Computed values

| Compound | System | Theory | Remark | Result |
|---|---|---|---|---|
| elementary step cyclo[C(CH<sub>2</sub>CH<sub>3</sub>)(SiI<sub>2</sub>)CHCHCHCH]* → C5H4Et* + SiI<sub>2</sub>* on the silicon-terminated CoSi<sub>2</sub>(111) surface | - | optB88-vdW//rev-vdW-DF2 | the same calculation in rev-vdW-DF2 missed its lab check | activation barrier from the adsorbed reactant 0.67 eV |
| Si(001) with an overlayer of SiO<sub>2</sub> (model 2) | Si atom (bonded to 1 F at 1.61 Å and 3 Si at 2.31 to 2.42 Å; bonded to the added F; 1.5 Å into the Si from the interface) at an O vacancy with added 2 F (charge 0; 0.4 Å into the amorphous SiO2 from the interface) in a stack | r2SCAN ΔSCF on HSE06 geometries | atoms' shifts narrowly missed their lab check; one small model of the interface; the frozen core made Si's shifts 12% too large in test molecules | core-level Si 2p binding-energy shift (relative to the same atom without the defect) -0.08 eV |
| SiF(ads) on NiSi(111), mixed Ni–Si termination | slab area 1.16 × 10⁻¹⁴ cm² per cell | r2SCAN+rVV10//rev-vdW-DF2 | not checked against measurements; at best metastable in rev-vdW-DF2; lies above a mixture of thinner and denser layers in rev-vdW-DF2 | mean formation energy per adsorbate (12.1 per nm², against HF(g), SiH4(g) and H2(g)) -1.29 eV |
| alpha-cristobalite SiO<sub>2</sub>(101) with 4.9 surface NH<sub>2</sub> sites/nm² | reaction N-H* + MoCl5 → N-MoCl4* + HCl, 1.63 nm² slab cell, gas phase at 10 Pa | transition-state theory on r2SCAN+rVV10 | not checked against measurements; the adsorbed by-product has given its proton to another atom; the slab has a lower form; the surface is metastable, as it has a lower form | Arrhenius activation energy of desorption of the gaseous product (250 °C) 0.76 eV; log10 of the prefactor of desorption of the gaseous product in s⁻¹ (250 °C) 16.6; log10 of the rate constant of desorption of the gaseous product in s⁻¹ (250 °C) 9.3 |
| CCHC(O)CHC adsorbed on the Rh (211) facet | - | RPBE//rev-vdW-DF2 | the same calculation in rev-vdW-DF2 missed its lab check | formation energy (against CH4(g), H2O(g) and H2(g)) 7.25 eV |
| Langmuir–Hinshelwood reaction O* + H<sub>2</sub>O* → 2 OH* on Mo(321) | - | RPBE//rev-vdW-DF2 | no saddle, as the path falls straight to the products | energy of the proposed path's top above the separately adsorbed reactants 0.22 eV |
| reaction Co(tmeda)* → Co* + tmeda* on Co(0001) | tmeda: tetramethylethylenediamine | r2SCAN+rVV10//rev-vdW-DF2 | this method puts whole depositions too far uphill | reaction energy (each species adsorbed separately) 0.85 eV |
| TiN(111) slab capped by a complete O plane in place of the next N plane, with one O–H bond per three capping O atoms | F atom (in F4S, which has no bond to the surface; bonded to S; one of 2 alike) of reacted SF6 (split into F4S (with no bond to the surface) and 2 × F (on Ti)), surface coverage 1.08 nm⁻² | r2SCAN ΔSCF on r2SCAN+rVV10 geometries | not checked against measurements; an idealized termination; other products may be lower; a charge-transfer final state, so the main line may lie higher | core-level F 1s binding-energy shift (relative to F bonded to S in gaseous SF6, after adding the adsorbate-free surface's work function) -3.90 eV; final-state (screening) part of the F 1s shift (relative to F bonded to S in gaseous SF6, after adding the adsorbate-free surface's work function) -3.21 eV |
| polar dissociation of an isolated TaCl<sub>2</sub>I molecule to TaCl<sub>2</sub>⁺ and I⁻ by electron impact | - | CCSD(T)//ωB97X-D3(BJ) | not checked against measurements; a ground state's spin is unsure | thermochemical threshold energy at 0 K 8.11 eV |
| NiBr + O⁺ + 2e⁻ channel in the electron ionization of gas-phase NiOBr | - | CCSD(T)//ωB97X-D3(BJ) | not checked against measurements | thermochemical threshold energy at 0 K 16.95 eV |
| amorphous In-Zn oxide (In:Zn = 5:1) | Zn atom (neighbours O at 1.88, 1.98, 1.98 and 2.05 Å; H at 1.75 Å; nearest metal In at 2.91 Å; 1.75 Å from the defect) at interstitial H (charge 0; as H on metal; nearest metals Zn at 1.7 Å, In at 2.1 Å, In at 3.0 Å, In at 3.1 Å and In at 3.2 Å) | LAK on r2SCAN geometries | a learned potential made the glass; the structure isn't a minimum in HSE06; this form is never the stable one in HSE06 | net s spin on the atom (in its PAW sphere) -0.017 electrons; net p spin on the atom (in its PAW sphere) -0.014 electrons; net d spin on the atom (in its PAW sphere) 0.109 electrons |
| gaseous FeBr2(CO)2⁺ | sextet, cation of: dibromodicarbonyliron | ωB97M-V//ωB97X-D3(BJ) | a ground state's spin is unsure | electronic energy of the quartet relative to the sextet 0.24 eV |